Compound; Symmetry; Case; Theory; Remark; Result; observed
trigonal Al3P2As; P3m1, #156; -; DFT-PBEsol; -; computed minimum direct band gap 2.347 eV; -
Cd2ZnS2Se; I-4m2; +1% biaxial strain in the (001) plane; DFT-PBEsol; -; lowest optical phonon frequency at Γ (imaginary shown as negative) 42.50 1/cm; -
TlAlO2; Fd-3m; -; DFT-PBEsol; -; "ρ 6.813 g cm⁻³; average nearest-neighbor distance 2.130 Å; lattice constant a 8.008 Å; ⟨d_NN⟩ (Tl site, 20-fold coordination) 3.379 Å"; -
CdHg5S6; C2; -; DFT-PBE; -; harmonic average of the effective mass of holes over crystal directions 1.630 m0; -
orthorhombic TiMoGeSi3; Amm2, #38; -; MS2; -; N(E) within ~0.2 eV of E_F 0.402 states/eV per atom; -
orthorhombic HfZrSi2O8; C222, #21; on the lattice of HfZrTi2O8; DFT-HSE06; -; computed band gap 5.21 eV; -
Cd5S2SeTe2; I-4m2; -1.2% uniaxial strain along [001]; DFT-PBE; -; "lattice constant a 4.467 Å; length of lattice vector c 30.71 Å; ρ 5.204 g cm⁻³; average nearest-neighbor distance 2.684 Å; minimum first-shell coordination distance d_min of Te 2.831 Å; d_max from Te to its first coordination shell 2.832 Å"; -
orthorhombic CuInAsCl; I2_12_12_1, #24; -; DFT (LDA); doubtful; N(E) within ~0.2 eV of E_F 0.022 states/eV per atom; -
monoclinic In2ScAlO6; Cm, #8; -3% uniaxial strain along [100], other dimensions held; DFT (LDA); -; computed band gap 2.26 eV; -
gallium nitride; -; -; MACE-MPA-0+D3(BJ) (machine-learned potential); -; lowest optical phonon frequency at Γ (imaginary shown as negative) 133.7 1/cm; -
orthorhombic Al4P3As; Amm2, #38; -; DFT-r2SCAN; -; ΔE_f -0.71 eV atom⁻¹; -
hexagonal SiGe; P6_3/mmc, #194; -; DFT-r2SCAN; -; "N(E) within ~0.2 eV of E_F 0.320 states/eV per atom; mean carrier speed at the Fermi energy 12.27 10⁵ m/s"; -
orthorhombic SnSiO4; Cmmm, #65; +2.25% shear strain between [001] and [010]; DFT-r2SCAN; without LO-TO splitting; top zone-centre optical mode 858 1/cm; -
cubic manganese disulfide; Pa-3, #205; spins alternating (111) planes; DFT-PBEsol; -; "N(E) within ~0.4 eV of E_F 0.708 states/eV per atom; maximum atom-resolved spin moment 1.181 Bohr magnetons; total energy relative to the ferromagnetically initialized calculation 17.27 meV per Mn atom"; MnS2 (pyrite, Pa-3): ordered moment 5 μB (for Mn)
SrPt2BiP; I4mm; -; DFT (LDA); doubtful: it includes the strain energy of another functional's geometry; ΔE_f -0.61 eV atom⁻¹; -
WGe2; I4/mmm; -0.5% biaxial strain in the (100) plane; CHGNet 0.3.0 (machine-learned potential); without LO-TO splitting; top zone-centre optical mode 211 1/cm; -